DFT results

Task: estimate the r2SCAN on r2SCAN+rVV10 geometries result for a surface Co atom (bonded to H and 9 Co; level with the adsorbate-free surface's top heavy atom; one of 2 alike) beside the adsorbed product of the step H2O → OH* + H* (H2O dissociates at a bond to H) on bare Co(0001) (coverage 1.19 per nm²) (remark: the product may have lower forms).
Answer: ground-state Bader charge of Co 0.07 e, Bader charge on Co in the core-hole state, including the charge of the hole -0.05 e, ground-state spin moment on the cobalt atom 1.84 Bohr magnetons and local spin magnetic moment on Co in the core-hole state 0.49 Bohr magnetons

Task: estimate the r2SCAN on r2SCAN+rVV10 geometries result for a surface Co atom (bonded to 7 Si, and to Br of the adsorbate; 0.5 Å below the adsorbate-free surface's top heavy atom; one of 2 alike) beside intact adsorbed TiBr4 on clean CoSi2(111) with the surface stacking sequence Si/Co/Si (areal coverage of 0.91 per square nanometer) (remark: partly dissociated, with a bond stretched by over 18%; at best metastable, as a reacted form is lower).
Answer: ground-state Bader charge of Co -0.83 e and Bader charge on Co in the core-hole state, including the charge of the hole -0.57 e